Simulation summary

With r²SCAN+rVV10, we obtain for the etch step (*Si)2(*SiH)SiH + Br2(g) → (*Si)2SiHBr + *SiHBr (Br2 breaking the Si-Si dimer bond) on Si(100)-(2×1):H with one H on each dimer atom (A = 1.18 nm² per surface cell) a Si-Br distance at the transition state (a bond that the reaction forms, shorter of two) of 2.71 Å, a Si-Br distance at the transition state (a bond that the reaction forms, longer of two) of 5.03 Å, a Br···Br separation in the transition state, a bond that is broken of 2.52 Å, a Si···Si separation in the transition state, a bond that is broken of 2.78 Å and a lower bound on the imaginary frequency of the transition state of 104 cm^-1.